Calculated properties

CrAu6In (P4/mmm); optB88-vdW (remark: not the ground state); density of states within about 0.4 eV of the Fermi level: 0.394 states/eV per atom; spin polarisation near the Fermi level: 5.30 %; largest spin moment on one atom: 3.773 μB
ZrHf3Mg3 (P6_3/m); OFR2; density of states within about 0.4 eV of the Fermi level: 0.863 states/eV per atom
AlPd14Nb (P4/mmm), neutral Nb-on-Pd antisite (Nb_Pd) (site 1 of 5), 32-atom cell; r²SCAN; density of states within about 0.4 eV of the Fermi level: 0.772 states/eV per atom
Pd8YCaB2 (P-31m), neutral vacancy on the B sublattice (V_B), 36-atom cell; r²SCAN; density of states within about 0.4 eV of the Fermi level: 0.335 states/eV per atom
Nb2Ta2HfC5 (R-3m), neutral vacancy on the Nb sublattice (V_Nb), 40-atom cell; GGA-PBEsol; density of states within about 0.4 eV of the Fermi level: 0.294 states/eV per atom
NiAs-type ScTe, W atom occupying a Sc lattice site (W_Sc), 5.56% W; r²SCAN; density of states within about 0.4 eV of the Fermi level: 0.759 states/eV per atom
Sn3Ag2GeTe6 (P-1); vdW-DF-cx; density of states within about 0.4 eV of the Fermi level: 0.360 states/eV per atom
TiNbSi2As2 (P4mm), Mn substituting for Ti, 1 in 4; HSE12s; density of states within about 0.4 eV of the Fermi level: 0.257 states/eV per atom; spin polarisation near the Fermi level: 2.91 %; net spin moment of the cell: 3.494 μB; largest spin moment on one atom: 4.174 μB
W5Si3 (C2/c), Zr substituting for W (15-fold site), 1 in 20; HSE; density of states within about 0.4 eV of the Fermi level: 0.377 states/eV per atom
MnCu3La2Ge4 (P-4m2); BEEF-vdW; density of states within about 0.4 eV of the Fermi level: 0.421 states/eV per atom; spin polarisation near the Fermi level: -6.36 %; largest spin moment on one atom: 3.551 μB
Mo3WCr2Pd2N2 (Fmmm); OFR2; density of states within about 0.4 eV of the Fermi level: 0.899 states/eV per atom; spin polarisation near the Fermi level: 7.24 %; largest spin moment on one atom: 2.009 μB
Ga4ZnCu3Ca2 (P-4m2), neutral Ga-on-Cu antisite (Ga_Cu) (5-fold site), 30-atom cell; GGA-PBEsol; density of states within about 0.4 eV of the Fermi level: 0.397 states/eV per atom